{"compound": "cubic SrO(100) covered by Pu2C3-type Y2C3(100)", "method": "r²SCAN+rVV10", "remark": "this method failed a lab check: work of separation", "work of separation [J/m²]": 1.18}
{"compound": "1:2 ordered perovskite Ba3MgNb2O9(01-11) covered by orthorhombic GaO2H(100)", "method": "r²SCAN+rVV10", "work of separation [J/m²]": 1.05, "smallest cross-interface atomic separation [Å]": 0.971, "interfacial dipole [eV]": 2.06}
{"compound": "Fm-3m BaO(100) on R-3m RbLaO2(10-14)", "method": "r²SCAN+rVV10", "work of separation [J/m²]": 1.07, "smallest cross-interface atomic separation [Å]": 2.52, "interfacial dipole [eV]": -0.0340}
{"compound": "hexagonal SrIn2P2(0001) covered by cubic CaO(100)", "method": "r²SCAN+rVV10", "work of separation [J/m²]": 0.639, "smallest cross-interface atomic separation [Å]": 2.26, "interfacial dipole [eV]": -2.65}
{"compound": "rhombohedral Bi2Te2S(0001) covered by cubic ZnTe(111)B", "method": "r²SCAN+rVV10", "work of separation [J/m²]": 0.427, "smallest cross-interface atomic separation [Å]": 2.57, "interfacial dipole [eV]": 0.467}
{"compound": "orthorhombic Ba2ZnSb2(010) covered by monoclinic BiVO4(010)", "method": "r²SCAN+rVV10", "work of separation [J/m²]": 1.01, "smallest cross-interface atomic separation [Å]": 2.65, "interfacial dipole [eV]": 2.15}
{"compound": "BeAl2O4(100) (olivine type) covered by TiN(001)", "method": "r²SCAN+rVV10", "remark": "this method failed a lab check: a work of adhesion's change between two substrates", "work of separation [J/m²]": 1.24, "effective work of adhesion min(W_sep, 2γ_metal) [J/m²]": 1.24, "wetting angle θ [deg]": 108}
{"compound": "cubic BAs(110) covered by cubic TiW(100) [bcc (100)]", "method": "r²SCAN+rVV10", "remark": "this method failed a lab check: work of separation", "work of separation [J/m²]": 3.01}